First-principles data

compound	case	functional	remark	energy of the transition state relative to the gas-phase reactant [eV]
SiH3OC(CH3)(CHC(CH3)(O))* → acac* + SiH3* on Ru(0001)	acac: acetylacetonate	r2SCAN+rVV10//rev-vdW-DF2	the same calculation in rev-vdW-DF2 missed its lab check; it probably has a faster way to split; only an estimate, as no saddle converged; a reactant or product has no intact minimum	-3.88